Calculated properties

r2SCAN run on Hf2ZrAs (space group Cmcm, No. 63) finished: average volume per atom = 20.4 Å3/atom
r2SCAN run on Sr3Ni4Ir2As6 (space group Immm) finished: hyperbolic spectral bandwidth Δ(ħω) = 0.00 eV, average interband ε₂ between 800 and 2500 nm = 27
r2SCAN run on TaMnRhGa (space group F-43m) finished: C11 = 379 GPa, C12 = 167 GPa, C44 = 133 GPa
r2SCAN run on CaMg2Al2N4 (space group Cm, No. 8) finished: electron DOS effective mass = 0.33 m_e, CB effective density of states at room temperature = 4.7e+18 cm^-3, energy separation to the next conduction band = 1.32 eV, valence-band hole effective mass = 1.2 m_e, m*_DOS,h = 2.0 m_e, effective DOS Nv (T = 300 K) = 7.3e+19 cm^-3
r2SCAN run on CaAu2Bi (space group Fm-3m, No. 225) finished: Bader partial charge averaged over Ca sites = 1.42 e, Bader partial charge averaged over Au sites = -0.84 e, Bader partial charge averaged over Bi sites = 0.25 e
r2SCAN run on FeAu5 (space group P-62m, No. 189) finished: DOS at EF = 0.38 per eV per atom
r2SCAN+rVV10 run on TaHTeSe (space group R3m, No. 160) finished: electron DOS effective mass = 1.7 m_e, CB effective density of states at room temperature = 5.4e+19 cm^-3, energy separation to the next conduction band = 0.94 eV, valence-band hole effective mass = 0.75 m_e, m*_DOS,h = 2.3 m_e, effective DOS Nv (T = 300 K) = 9e+19 cm^-3
r2SCAN+rVV10 run on SOCl2 (space group P2_1/c, No. 14) finished: shear modulus = 6.1 GPa, Young's modulus of elasticity = 15.1 GPa, Poisson's ratio = 0.24, ρ_calc = 2.16 g/cc, K = 9.5 GPa, universal anisotropy = 0.69
r2SCAN run on CaIr2Zn3 (space group Cmcm, No. 63) finished: imaginary dielectric function ε2 (interband only) at 3 eV = 7.4, imaginary dielectric function ε2 (interband only) at 5 eV = 8.0
r2SCAN run on Na3Bi2SbS6 (space group C2/m) finished: mh* (∥ b) = 0.74 m_e, hole effective mass at 26° from [101] = 1.3 m_e, hole effective mass at 15° from [10−1] = 2.5 m_e
HSE06 run on CdAl4As4S (space group R3m) finished: theoretical direct band gap = 2.38 eV, theoretical band gap with SOC = 2.17 eV
r2SCAN+rVV10 run on Hg(ClO3)(OH) (space group Pbcm, No. 57) finished: C11 = 55.1 GPa, C12 = 37.8 GPa, C13 = 28.7 GPa, C22 = 45.8 GPa, C23 = 23.3 GPa, C33 = 61.3 GPa
r2SCAN shifted to the HSE06 gap run on Ca2ZrS4 (space group Pbam) finished: long-wavelength limit of the optical refractive index n∞ = 2.46, ε∞ = 6.04, refractive index at 589 nm = 2.67, Δn (long-wavelength limit) = 0.095, refractive-index anisotropy at 589 nm = 0.168, direct-transition absorption onset at α = 1 × 10⁴ cm⁻¹ = 2.57 eV
HSE06 run on Y2MgSe4 (space group I-42d, No. 122) finished: theoretical VBM–CBM gap = 2.58 eV
r2SCAN+U run on CoSi(BO3)2 (space group R-3) finished: K0 = 198 GPa
r2SCAN run on CaPt3Ga4 (space group P4/mmm) (remark: metallic, and in good metals electrons carry most of the heat) finished: electronic thermal conductivity LσT at room temperature (Wiedemann–Franz) = 42 W/m·K, bulk modulus divided by modulus of rigidity = 6.01, longitudinal acoustic velocity = 3.75 km s⁻¹, vt = 1.38 km s⁻¹, vm = 1.57 km s⁻¹, Debye temperature θD = 177 K, minimum lattice thermal conductivity = 0.52 W/m·K
HSE06 run on Na5Ni6O12 (space group P1) finished: maximum absolute site-projected moment within Ni spheres = 0.89 μ_B, maximum absolute site-projected moment within O spheres = 0.14 μ_B
r2SCAN run on Pd5Cu6Au (space group Cmmm, No. 65) finished: K0 = 172 GPa
r2SCAN run on PtRhF6 (space group P-1, No. 2) finished: E_hull = 36 meV atom⁻¹, E_coh per atom = 3.59 eV per atom, ρ_calc = 6.88 g/cc, formation energy per atom including spin-orbit coupling = -1.556 eV per atom
r2SCAN run on MgAuZn2 (space group Cmcm, No. 63) finished: magnitude of the Zn quadrupole coupling constant = 9.43 MHz, highest Zn NQR frequency = 2.57 MHz
r2SCAN run on Sc5AuSb2 (space group Pbam, No. 55) finished: 3d-projected electron count per Sc site in the occupied bands = 1.9, barycentre of the filled part of the Sc 3d band referenced to the Fermi energy = -1.82 eV, 5d-projected electron count per Au site in the occupied bands = 9.5, barycentre of the filled part of the Au 5d band referenced to the Fermi energy = -5.53 eV, 5s-projected electron count per Sb site in the occupied bands = 1.6, barycentre of the filled part of the Sb 5s band referenced to the Fermi energy = -10.22 eV
r2SCAN run on delafossite CuRhO2 (space group R-3m, No. 166) finished: electron DOS effective mass = 2.0 m_e, CB effective density of states at room temperature = 7.3e+19 cm^-3, energy separation to the next conduction band = 1.69 eV, valence-band hole effective mass = 2.3 m_e, m*_DOS,h = 8.6 m_e, effective DOS Nv (T = 300 K) = 6.3e+20 cm^-3
r2SCAN+rVV10 run on Ga2TeSeS (space group Cc, No. 9) finished: electron DOS effective mass = 0.61 m_e, CB effective density of states at room temperature = 1.2e+19 cm^-3, energy separation to the next conduction band = 0.02 eV, valence-band hole effective mass = 0.93 m_e, m*_DOS,h = 1.3 m_e, effective DOS Nv (T = 300 K) = 3.9e+19 cm^-3
r2SCAN run on ScCoNiB2 (space group I-4m2, No. 119) finished: minimum B–B interatomic distance = 1.93 Å, shortest Co–B bond length = 2.07 Å, shortest Ni–B bond length = 2.07 Å, shortest Sc–B bond length = 2.61 Å